[DFT (PBEsol)] PbSn₂S₂Se (Cmc2₁), (110) face, 5.7 Å film: surface formation energy = 0.15 J/m²
[DFT (r2SCAN)] Fe-Co compound Fe₂Co (Fmmm), (001) face, 17.8 Å film: net magnetization = 2.41 μ_B/atom